{"formula": "bare TiN(100)", "case": "tricarbonyl(1,3-cyclohexadiene)ruthenium adsorbed on a full inhibitor layer of butanal (bound by butanal → C4H7O* + ½ H2; 5.6 per nm²), 1.78 nm² cell", "xc": "rev-vdW-DF2//r²SCAN+rVV10", "remark": "not checked against measurements; its electronic state is in doubt", "molecular adsorption energy (negative if bound) [eV]": -0.55}
{"formula": "amorphous SiO₂ with 4.1 OH per 100 Å² of surface", "case": "MoO2Cl2 adsorbed on a full inhibitor layer of ethanol (bound by EtOH + OH* → C2H5O* + H2O; 3.4 per nm²), less one molecule per cell,, supercell area of 1.45 nm²", "xc": "HSE06-D3(BJ)//r²SCAN+rVV10", "remark": "not checked against measurements; one patch of a glass that a learned potential made; the slab has a lower form", "molecular adsorption energy (negative if bound) [eV]": -0.73}
{"formula": "amorphous Si₃N₄ surface with 4.3 NH₂ nm⁻² and 4.3 NH nm⁻²", "case": "bis(cyclopentadienyl)dimethylhafnium adsorbed on a full inhibitor layer of acetylacetone (enol) (bound by Hacac + NH2* → C5H7O2* + NH3; 3.4 per nm²), supercell area of 1.16 nm²", "xc": "optB88-vdW//r²SCAN+rVV10", "remark": "not checked against measurements; one patch of a glass that a learned potential made; the slab has a lower form", "molecular adsorption energy (negative if bound) [eV]": -0.92}
{"formula": "W(110)-(2×1)-O (0.5 ML, threefold hollow sites)", "case": "(cyclopentadienyl)tris(dimethylamido)hafnium adsorbed, supercell area of 1.13 nm²", "xc": "rev-vdW-DF2//r²SCAN+rVV10", "remark": "not checked against measurements; crowded by its periodic images", "molecular adsorption energy (negative if bound) [eV]": -1.51}
{"formula": "clean Ru(0001)", "case": "HfCl4 adsorbed on a full inhibitor layer of hexanethiol (bound by HexSH → C6H13S* + ½ H2; 5.7 per nm²), less one molecule per cell,, supercell area of 1.57 nm²", "xc": "r²SCAN+rVV10", "remark": "not checked against measurements", "molecular adsorption energy (negative if bound) [eV]": -0.53}
{"formula": "clean Cu(111)", "case": "bis(cyclopentadienyl)cobalt adsorbed on a full inhibitor layer of acetic acid (bound by AcOH → C2H3O2* + ½ H2; 6.7 per nm²), less one molecule per cell,, supercell area of 1.48 nm²", "xc": "optB88-vdW//r²SCAN+rVV10", "remark": "not checked against measurements", "molecular adsorption energy (negative if bound) [eV]": -0.96}
{"formula": "amorphous Al₂O₃ with 7.2 OH per 100 Å² of surface", "case": "MoCl5 adsorbed on a full inhibitor layer of butylphosphonic acid (bound by BuPO3H2 + OH* → PC4H10O3* + H2O; 5.4 per nm²), supercell area of 1.11 nm²", "xc": "r²SCAN+rVV10", "remark": "not checked against measurements; one patch of a glass that a learned potential made; the reference layer relaxed to a lower form; the slab has a lower form", "molecular adsorption energy (negative if bound) [eV]": -0.52}
{"formula": "amorphous HfO₂ with 6.7 OH per 100 Å² of surface", "case": "N,N-dimethylaniline adsorbed, supercell area of 1.19 nm²", "xc": "optB88-vdW//r²SCAN+rVV10", "remark": "not checked against measurements; one patch of a glass that a learned potential made", "molecular adsorption energy (negative if bound) [eV]": -1.25}
{"formula": "clean Mo(110)", "case": "bis(tert-butylimido)bis(dimethylamido)molybdenum adsorbed on a full inhibitor layer of pyridine (bound by pyridine → C5H4N* + ½ H2; 4.6 per nm²), supercell area of 1.54 nm²", "xc": "r²SCAN+rVV10", "remark": "not checked against measurements", "molecular adsorption energy (negative if bound) [eV]": -0.79}
{"formula": "OH-terminated a-MoO₃ (4.1 OH/nm²) as a model for molybdenum native oxide", "case": "H2 adsorbed on a full inhibitor layer of (dimethylamino)trimethylsilane (bound by SiMe3(NMe2) + H* → SiC3H9* + C2H7N; 2.7 per nm²), supercell area of 1.46 nm²", "xc": "rev-vdW-DF2//r²SCAN+rVV10", "remark": "r2SCAN+rVV10 missed its lab check on layers' densities and losses; one patch of a glass that a learned potential made", "molecular adsorption energy (negative if bound) [eV]": 0.03}